First-principles data

compound	space group	case	theory	remark	result
orthorhombic Mg2CdZn2Se5	Imm2, orthorhombic	electron carriers	r2SCAN with spin–orbit coupling	-	Seebeck coefficient S at T = 900 K and doping concentration 1e+18 cm⁻³ -411 μV K⁻¹; Seebeck coefficient S at T = 900 K and doping concentration 1e+19 cm⁻³ -221 μV K⁻¹; Seebeck coefficient S at T = 900 K and doping concentration 1e+20 cm⁻³ -78 μV K⁻¹
hexagonal CsMgI3	P63/mmc, hexagonal	electron carriers	HSE06 with spin–orbit coupling	-	Seebeck coefficient S at T = 900 K and doping concentration 1e+18 cm⁻³ -610 μV K⁻¹; Seebeck coefficient S at T = 900 K and doping concentration 1e+19 cm⁻³ -413 μV K⁻¹; Seebeck coefficient S at T = 900 K and doping concentration 1e+20 cm⁻³ -224 μV K⁻¹; Seebeck coefficient S at T = 900 K and doping concentration 1e+21 cm⁻³ -82 μV K⁻¹
rhombohedral Bi2Ge2Te5	R3m, rhombohedral	hole-type charge carriers	r2SCAN with spin–orbit coupling	The undoped crystal's own electrons and holes change the coefficient by 10 μV/K or more up to 10¹⁹ per cm³ at 300 K, up to 10²⁰ at 600 K and up to 10²⁰ at 900 K, and the second set's often at heavier doping and lower temperature too. Those values, of which some even have their sign reversed, hang on the overlap, and on giving electrons and holes the same relaxation time. r2SCAN can close a real gap. HSE06 gives these bands no gap	Seebeck coefficient S at T = 900 K and doping concentration 1e+18 cm⁻³ -26 μV K⁻¹; Seebeck coefficient S at T = 900 K and doping concentration 1e+19 cm⁻³ -23 μV K⁻¹; Seebeck coefficient S at T = 900 K and doping concentration 1e+20 cm⁻³ 5 μV K⁻¹; Seebeck coefficient S at T = 900 K and doping concentration 1e+21 cm⁻³ 53 μV K⁻¹
tetragonal Ba2SrMoO6	I4/m, tetragonal	hole-type charge carriers	HSE06 with spin–orbit coupling	-	Seebeck coefficient S at T = 900 K and doping concentration 1e+18 cm⁻³ 883 μV K⁻¹; Seebeck coefficient S at T = 900 K and doping concentration 1e+19 cm⁻³ 685 μV K⁻¹; Seebeck coefficient S at T = 900 K and doping concentration 1e+20 cm⁻³ 487 μV K⁻¹; Seebeck coefficient S at T = 900 K and doping concentration 1e+21 cm⁻³ 289 μV K⁻¹
tetragonal Ca3MgSe4	P4/mmm, tetragonal	electron carriers	r2SCAN with spin–orbit coupling	-	Seebeck coefficient S at T = 900 K and doping concentration 1e+18 cm⁻³ -591 μV K⁻¹; Seebeck coefficient S at T = 900 K and doping concentration 1e+19 cm⁻³ -394 μV K⁻¹; Seebeck coefficient S at T = 900 K and doping concentration 1e+20 cm⁻³ -208 μV K⁻¹; Seebeck coefficient S at T = 900 K and doping concentration 1e+21 cm⁻³ -83 μV K⁻¹
Ca2Ga2GeO7	P21	electrons	HSE06 with spin–orbit coupling	-	Seebeck coefficient S at T = 900 K and doping concentration 1e+18 cm⁻³ -521 μV K⁻¹; Seebeck coefficient S at T = 900 K and doping concentration 1e+19 cm⁻³ -325 μV K⁻¹; Seebeck coefficient S at T = 900 K and doping concentration 1e+20 cm⁻³ -146 μV K⁻¹
Ag3PO4	Pmn21	electrons	r2SCAN with spin–orbit coupling	The undoped crystal's own electrons and holes change the coefficient by 10 μV/K or more up to 10¹⁸ per cm³ at 600 K and up to 10¹⁹ at 900 K, and the second set's often at heavier doping and lower temperature too. Those values hang on the gap, and on giving electrons and holes the same relaxation time. r2SCAN usually makes a gap too narrow. HSE06 gives these bands a gap of 1.85 eV	Seebeck coefficient S at T = 900 K and doping concentration 1e+18 cm⁻³ -329 μV K⁻¹; Seebeck coefficient S at T = 900 K and doping concentration 1e+19 cm⁻³ -306 μV K⁻¹; Seebeck coefficient S at T = 900 K and doping concentration 1e+20 cm⁻³ -150 μV K⁻¹
triclinic ZnSb2F12	P-1, triclinic	electron carriers	r2SCAN with spin–orbit coupling	-	Seebeck coefficient S at T = 900 K and doping concentration 1e+18 cm⁻³ -587 μV K⁻¹; Seebeck coefficient S at T = 900 K and doping concentration 1e+19 cm⁻³ -390 μV K⁻¹; Seebeck coefficient S at T = 900 K and doping concentration 1e+20 cm⁻³ -200 μV K⁻¹; Seebeck coefficient S at T = 900 K and doping concentration 1e+21 cm⁻³ -58 μV K⁻¹
Ag2Al2Se3S	C2	holes	HSE06 with spin–orbit coupling	-	Seebeck coefficient S at T = 900 K and doping concentration 1e+18 cm⁻³ 783 μV K⁻¹; Seebeck coefficient S at T = 900 K and doping concentration 1e+19 cm⁻³ 584 μV K⁻¹; Seebeck coefficient S at T = 900 K and doping concentration 1e+20 cm⁻³ 387 μV K⁻¹; Seebeck coefficient S at T = 900 K and doping concentration 1e+21 cm⁻³ 194 μV K⁻¹
hexagonal NaSrP	P-62m, hexagonal	hole-type charge carriers	HSE06 with spin–orbit coupling	-	Seebeck coefficient S at T = 900 K and doping concentration 1e+18 cm⁻³ 701 μV K⁻¹; Seebeck coefficient S at T = 900 K and doping concentration 1e+19 cm⁻³ 504 μV K⁻¹; Seebeck coefficient S at T = 900 K and doping concentration 1e+20 cm⁻³ 318 μV K⁻¹; Seebeck coefficient S at T = 900 K and doping concentration 1e+21 cm⁻³ 184 μV K⁻¹
monoclinic Na3GaF6	P21/c, monoclinic	electron carriers	r2SCAN with spin–orbit coupling	-	Seebeck coefficient S at T = 900 K and doping concentration 1e+18 cm⁻³ -564 μV K⁻¹; Seebeck coefficient S at T = 900 K and doping concentration 1e+19 cm⁻³ -367 μV K⁻¹; Seebeck coefficient S at T = 900 K and doping concentration 1e+20 cm⁻³ -181 μV K⁻¹
ReNCl4	I4	holes	r2SCAN with spin–orbit coupling	The undoped crystal's own electrons and holes change the coefficient by 10 μV/K or more up to 10¹⁹ per cm³ at 900 K, and the second set's often at heavier doping and lower temperature too. Those values hang on the gap, and on giving electrons and holes the same relaxation time. r2SCAN usually makes a gap too narrow. HSE06 gives these bands a gap of 1.87 eV	Seebeck coefficient S at T = 900 K and doping concentration 1e+18 cm⁻³ 390 μV K⁻¹; Seebeck coefficient S at T = 900 K and doping concentration 1e+19 cm⁻³ 649 μV K⁻¹; Seebeck coefficient S at T = 900 K and doping concentration 1e+20 cm⁻³ 465 μV K⁻¹; Seebeck coefficient S at T = 900 K and doping concentration 1e+21 cm⁻³ 268 μV K⁻¹
orthorhombic RbBF4	Pnma, orthorhombic	hole-type charge carriers	r2SCAN with spin–orbit coupling	The holes are so heavy that they may hop rather than move in bands, which the calculation assumes	Seebeck coefficient S at T = 900 K and doping concentration 1e+18 cm⁻³ 962 μV K⁻¹; Seebeck coefficient S at T = 900 K and doping concentration 1e+19 cm⁻³ 764 μV K⁻¹; Seebeck coefficient S at T = 900 K and doping concentration 1e+20 cm⁻³ 566 μV K⁻¹; Seebeck coefficient S at T = 900 K and doping concentration 1e+21 cm⁻³ 366 μV K⁻¹
orthorhombic Ba3AlSb3	Cmce, orthorhombic	hole-type charge carriers	r2SCAN with spin–orbit coupling	The undoped crystal's own electrons and holes change the coefficient by 10 μV/K or more up to 10¹⁸ per cm³ at 600 K and up to 10¹⁹ at 900 K, and the second set's often at heavier doping and lower temperature too. Those values hang on the gap, and on giving electrons and holes the same relaxation time. r2SCAN usually makes a gap too narrow. HSE06 gives these bands a gap of 0.80 eV	Seebeck coefficient S at T = 900 K and doping concentration 1e+18 cm⁻³ 24 μV K⁻¹; Seebeck coefficient S at T = 900 K and doping concentration 1e+19 cm⁻³ 387 μV K⁻¹; Seebeck coefficient S at T = 900 K and doping concentration 1e+20 cm⁻³ 286 μV K⁻¹; Seebeck coefficient S at T = 900 K and doping concentration 1e+21 cm⁻³ 106 μV K⁻¹
α-HgS	-	hole-type charge carriers	HSE06 with spin–orbit coupling	-	Seebeck coefficient S at T = 900 K and doping concentration 1e+18 cm⁻³ 755 μV K⁻¹; Seebeck coefficient S at T = 900 K and doping concentration 1e+19 cm⁻³ 557 μV K⁻¹; Seebeck coefficient S at T = 900 K and doping concentration 1e+20 cm⁻³ 359 μV K⁻¹; Seebeck coefficient S at T = 900 K and doping concentration 1e+21 cm⁻³ 166 μV K⁻¹
monoclinic C4H6N11NaO2	C2/c, monoclinic	hole-type charge carriers	HSE06 with spin–orbit coupling	-	Seebeck coefficient S at T = 900 K and doping concentration 1e+18 cm⁻³ 728 μV K⁻¹; Seebeck coefficient S at T = 900 K and doping concentration 1e+19 cm⁻³ 530 μV K⁻¹; Seebeck coefficient S at T = 900 K and doping concentration 1e+20 cm⁻³ 332 μV K⁻¹; Seebeck coefficient S at T = 900 K and doping concentration 1e+21 cm⁻³ 130 μV K⁻¹
monoclinic HgCd2Se3	Cc, monoclinic	hole-type charge carriers	r2SCAN with spin–orbit coupling	The undoped crystal's own electrons and holes change the coefficient by 10 μV/K or more up to 10¹⁸ per cm³ at 600 K and up to 10¹⁹ at 900 K, and the second set's often at heavier doping and lower temperature too. Those values, of which some even have their sign reversed, hang on the gap, and on giving electrons and holes the same relaxation time. r2SCAN usually makes a gap too narrow. HSE06 gives these bands a gap of 0.81 eV	Seebeck coefficient S at T = 900 K and doping concentration 1e+18 cm⁻³ -134 μV K⁻¹; Seebeck coefficient S at T = 900 K and doping concentration 1e+19 cm⁻³ 287 μV K⁻¹; Seebeck coefficient S at T = 900 K and doping concentration 1e+20 cm⁻³ 282 μV K⁻¹; Seebeck coefficient S at T = 900 K and doping concentration 1e+21 cm⁻³ 127 μV K⁻¹
ScIrF6	R-3	holes	r2SCAN with spin–orbit coupling	The holes are so heavy that they may hop rather than move in bands, which the calculation assumes	Seebeck coefficient S at T = 900 K and doping concentration 1e+18 cm⁻³ 839 μV K⁻¹; Seebeck coefficient S at T = 900 K and doping concentration 1e+19 cm⁻³ 640 μV K⁻¹; Seebeck coefficient S at T = 900 K and doping concentration 1e+20 cm⁻³ 442 μV K⁻¹; Seebeck coefficient S at T = 900 K and doping concentration 1e+21 cm⁻³ 241 μV K⁻¹
orthorhombic Sr2HfS4	Pbam, orthorhombic	hole-type charge carriers	r2SCAN with spin–orbit coupling	-	Seebeck coefficient S at T = 900 K and doping concentration 1e+18 cm⁻³ 659 μV K⁻¹; Seebeck coefficient S at T = 900 K and doping concentration 1e+19 cm⁻³ 462 μV K⁻¹; Seebeck coefficient S at T = 900 K and doping concentration 1e+20 cm⁻³ 272 μV K⁻¹; Seebeck coefficient S at T = 900 K and doping concentration 1e+21 cm⁻³ 118 μV K⁻¹
CaYCuTe2Se	Cmcm	electrons	r2SCAN with spin–orbit coupling	The undoped crystal's own electrons and holes change the coefficient by 10 μV/K or more up to 10¹⁸ per cm³ at 900 K, and the second set's often at heavier doping and lower temperature too. Those values hang on the gap, and on giving electrons and holes the same relaxation time. r2SCAN usually makes a gap too narrow. HSE06 gives these bands a gap of 1.01 eV	Seebeck coefficient S at T = 900 K and doping concentration 1e+18 cm⁻³ -280 μV K⁻¹; Seebeck coefficient S at T = 900 K and doping concentration 1e+19 cm⁻³ -379 μV K⁻¹; Seebeck coefficient S at T = 900 K and doping concentration 1e+20 cm⁻³ -199 μV K⁻¹; Seebeck coefficient S at T = 900 K and doping concentration 1e+21 cm⁻³ -68 μV K⁻¹
orthorhombic InPO4	Pnma, orthorhombic	electron carriers	HSE06 with spin–orbit coupling	-	Seebeck coefficient S at T = 900 K and doping concentration 1e+18 cm⁻³ -523 μV K⁻¹; Seebeck coefficient S at T = 900 K and doping concentration 1e+19 cm⁻³ -326 μV K⁻¹; Seebeck coefficient S at T = 900 K and doping concentration 1e+20 cm⁻³ -146 μV K⁻¹
Nb2PdS6	C2/m	holes	r2SCAN with spin–orbit coupling	The undoped crystal's own electrons and holes change the coefficient by 10 μV/K or more up to 10²⁰ per cm³ at 300 K, up to 10²⁰ at 600 K and up to 10²¹ at 900 K, and the second set's often at heavier doping and lower temperature too. Those values, of which some even have their sign reversed, hang on the overlap, and on giving electrons and holes the same relaxation time. r2SCAN can close a real gap. HSE06 gives these bands a gap of 0.01 eV	Seebeck coefficient S at T = 900 K and doping concentration 1e+18 cm⁻³ -20 μV K⁻¹; Seebeck coefficient S at T = 900 K and doping concentration 1e+19 cm⁻³ -20 μV K⁻¹; Seebeck coefficient S at T = 900 K and doping concentration 1e+20 cm⁻³ -18 μV K⁻¹; Seebeck coefficient S at T = 900 K and doping concentration 1e+21 cm⁻³ 7 μV K⁻¹
orthorhombic BaZn2(BO3)2	P212121, orthorhombic	hole-type charge carriers	r2SCAN with spin–orbit coupling	The holes are so heavy that they may hop rather than move in bands, which the calculation assumes	Seebeck coefficient S at T = 900 K and doping concentration 1e+18 cm⁻³ 866 μV K⁻¹; Seebeck coefficient S at T = 900 K and doping concentration 1e+19 cm⁻³ 668 μV K⁻¹; Seebeck coefficient S at T = 900 K and doping concentration 1e+20 cm⁻³ 469 μV K⁻¹; Seebeck coefficient S at T = 900 K and doping concentration 1e+21 cm⁻³ 268 μV K⁻¹
CuInTeS	I212121	holes	HSE06 with spin–orbit coupling	-	Seebeck coefficient S at T = 900 K and doping concentration 1e+18 cm⁻³ 434 μV K⁻¹; Seebeck coefficient S at T = 900 K and doping concentration 1e+19 cm⁻³ 436 μV K⁻¹; Seebeck coefficient S at T = 900 K and doping concentration 1e+20 cm⁻³ 262 μV K⁻¹; Seebeck coefficient S at T = 900 K and doping concentration 1e+21 cm⁻³ 131 μV K⁻¹
alpha-As2Se3	-	hole-type charge carriers	HSE06 with spin–orbit coupling	-	Seebeck coefficient S at T = 900 K and doping concentration 1e+18 cm⁻³ 695 μV K⁻¹; Seebeck coefficient S at T = 900 K and doping concentration 1e+19 cm⁻³ 496 μV K⁻¹; Seebeck coefficient S at T = 900 K and doping concentration 1e+20 cm⁻³ 300 μV K⁻¹; Seebeck coefficient S at T = 900 K and doping concentration 1e+21 cm⁻³ 122 μV K⁻¹
monoclinic CdZn2Se3	Cc, monoclinic	hole-type charge carriers	HSE06 with spin–orbit coupling	-	Seebeck coefficient S at T = 900 K and doping concentration 1e+18 cm⁻³ 666 μV K⁻¹; Seebeck coefficient S at T = 900 K and doping concentration 1e+19 cm⁻³ 468 μV K⁻¹; Seebeck coefficient S at T = 900 K and doping concentration 1e+20 cm⁻³ 277 μV K⁻¹; Seebeck coefficient S at T = 900 K and doping concentration 1e+21 cm⁻³ 120 μV K⁻¹
rhombohedral CaZn3(CO3)4	R32, rhombohedral	hole-type charge carriers	HSE06 with spin–orbit coupling	-	Seebeck coefficient S at T = 900 K and doping concentration 1e+18 cm⁻³ 804 μV K⁻¹; Seebeck coefficient S at T = 900 K and doping concentration 1e+19 cm⁻³ 606 μV K⁻¹; Seebeck coefficient S at T = 900 K and doping concentration 1e+20 cm⁻³ 408 μV K⁻¹; Seebeck coefficient S at T = 900 K and doping concentration 1e+21 cm⁻³ 212 μV K⁻¹
monoclinic Bi2O2(SO4)	C2/c, monoclinic	hole-type charge carriers	HSE06 with spin–orbit coupling	-	Seebeck coefficient S at T = 900 K and doping concentration 1e+18 cm⁻³ 740 μV K⁻¹; Seebeck coefficient S at T = 900 K and doping concentration 1e+19 cm⁻³ 541 μV K⁻¹; Seebeck coefficient S at T = 900 K and doping concentration 1e+20 cm⁻³ 344 μV K⁻¹; Seebeck coefficient S at T = 900 K and doping concentration 1e+21 cm⁻³ 156 μV K⁻¹
15R-ZnS	-	hole-type charge carriers	HSE06 with spin–orbit coupling	-	Seebeck coefficient S at T = 900 K and doping concentration 1e+18 cm⁻³ 714 μV K⁻¹; Seebeck coefficient S at T = 900 K and doping concentration 1e+19 cm⁻³ 516 μV K⁻¹; Seebeck coefficient S at T = 900 K and doping concentration 1e+21 cm⁻³ 147 μV K⁻¹
rhombohedral AgTaF6	R-3, rhombohedral	electron carriers	HSE06 with spin–orbit coupling	The electrons are so heavy that they may hop rather than move in bands, which the calculation assumes	Seebeck coefficient S at T = 900 K and doping concentration 1e+18 cm⁻³ -847 μV K⁻¹; Seebeck coefficient S at T = 900 K and doping concentration 1e+19 cm⁻³ -649 μV K⁻¹; Seebeck coefficient S at T = 900 K and doping concentration 1e+20 cm⁻³ -450 μV K⁻¹; Seebeck coefficient S at T = 900 K and doping concentration 1e+21 cm⁻³ -250 μV K⁻¹
trigonal CaMg2Sb2	P-3m1, trigonal	electron carriers	HSE06 with spin–orbit coupling	-	Seebeck coefficient S at T = 900 K and doping concentration 1e+18 cm⁻³ -639 μV K⁻¹; Seebeck coefficient S at T = 900 K and doping concentration 1e+19 cm⁻³ -444 μV K⁻¹; Seebeck coefficient S at T = 900 K and doping concentration 1e+20 cm⁻³ -252 μV K⁻¹; Seebeck coefficient S at T = 900 K and doping concentration 1e+21 cm⁻³ -90 μV K⁻¹
tetragonal RhSnSbO6	P42nm, tetragonal	electron carriers	r2SCAN with spin–orbit coupling	-	Seebeck coefficient S at T = 900 K and doping concentration 1e+18 cm⁻³ -638 μV K⁻¹; Seebeck coefficient S at T = 900 K and doping concentration 1e+19 cm⁻³ -444 μV K⁻¹; Seebeck coefficient S at T = 900 K and doping concentration 1e+20 cm⁻³ -258 μV K⁻¹; Seebeck coefficient S at T = 900 K and doping concentration 1e+21 cm⁻³ -111 μV K⁻¹